Simulation summary

zinc-blende AlSb, chlorine replacing antimony, neutral, off-site Cl, vacancy–interstitial-like, defect concentration 1×10²⁰ cm⁻³, 300 K, RTA | PBEsol (partly with r²SCAN force constants) + T-matrix and Boltzmann transport (remark: the same calculation in r2SCAN missed its lab check; rough, as a distortion around the defect is nearly unstable) | phonon frequency (below which 50% of the heat is carried) 0.81 THz | phonon mean free path (below which 50% of the heat is carried) 420 nm
α-Ga2O3 (R-3c), interstitial Si, charge +4, no free-carrier scattering, 1e20 defects/cm³, 300 K, relaxation-time approximation | r²SCAN + T-matrix and Boltzmann transport (remark: this method missed its lab check on dopants that give free carriers; the defect's scattering is probably a little low) | phonon frequency (below which 50% of the heat is carried) 2.2 THz | phonon mean free path (below which 50% of the heat is carried) 67 nm
cubic BAs, interstitial tungsten atom, 1e20 neutral defects per cm³ at 300 K, in the relaxation time approximation | HSE06 (partly with r²SCAN force constants) + T-matrix and Boltzmann transport (remark: the same calculation in r2SCAN missed its lab check; from a small supercell, whose images affect the defect strongly) | phonon frequency (below which 50% of the heat is carried) 1.1 THz | phonon mean free path (below which 50% of the heat is carried) 1700 nm
Si-I, substitutional sulfur, 1e20 neutral defects per cm³ at 300 K, in the relaxation time approximation | HSE06 (partly with r²SCAN force constants) + T-matrix and Boltzmann transport (remark: the same calculation in r2SCAN missed its lab check; rough, as its electronic state depends on the k-points; the force constants are rough) | phonon frequency (below which 50% of the heat is carried) 1.3 THz | phonon mean free path (below which 50% of the heat is carried) 1000 nm
diamond (C), substitutional molybdenum, charge state +2, off-center Mo, free-carrier scattering neglected, defect concentration 1×10²⁰ cm⁻³, 300 K, RTA | r²SCAN + T-matrix and Boltzmann transport (remark: this method missed its lab check on dopants that give free carriers) | phonon frequency (below which 50% of the heat is carried) 5.0 THz | phonon mean free path (below which 50% of the heat is carried) 560 nm
4H-SiC (P63mc), Al on C's site, 4H polytype, hexagonal (h) C site, charge +4, 1 unpaired electron, Al relaxed off the site, like an interstitial beside a vacancy, no free-carrier scattering, 1e20 defects/cm³, 300 K, relaxation-time approximation | r²SCAN + T-matrix and Boltzmann transport (remark: this method missed its lab check on dopants that give free carriers; the defect's scattering is probably a little low; leaves out scattering by the defect's spin or reorientation; rough, as its electronic state depends on the k-points) | phonon frequency (below which 50% of the heat is carried) 2.1 THz | phonon mean free path (below which 50% of the heat is carried) 1600 nm
bixbyite In2O3, nitrogen replacing oxygen, BTE-RTA, T = 300 K, q = -1, n_def = 1e20 cm⁻³, carrier-phonon scattering not included | r²SCAN + T-matrix and Boltzmann transport (remark: this method missed its lab check on dopants that give free carriers; the defect's scattering is probably a little low) | phonon frequency (below which 50% of the heat is carried) 1.6 THz | phonon mean free path (below which 50% of the heat is carried) 120 nm
alpha-Al2O3, vanadium replacing aluminum, BTE-RTA, T = 300 K, q = +2, n_def = 1e20 cm⁻³, carrier-phonon scattering not included | r²SCAN + T-matrix and Boltzmann transport (remark: this method missed its lab check on dopants that give free carriers; the defect's scattering is probably a little low) | phonon frequency (below which 50% of the heat is carried) 4.2 THz | phonon mean free path (below which 50% of the heat is carried) 63 nm